Computed values

| Compound | Symmetry | Functional | Mean longitudinal polar phonon [meV] |
|---|---|---|---|
| Ba2 H10 Mg3 | C2/m, #12 | DFT (r2SCAN) | 102 |
| As1 Ca1 P1 Sr1 Zn1 | Cmc21, #36 | DFT (r2SCAN) | 30 |
| As4 Ge3 | P-43m, #215 | DFT (r2SCAN) | 29 |
| P2 S6 Zr1 | P42/m, #84 | DFT (r2SCAN) | 37 |